DFT results

Task: estimate the r2SCAN result for Zn$_{2}$Pt$_{4}$Rh$_{3}$ in C2/m.
Answer: magnetic moment 0.06 μB per atom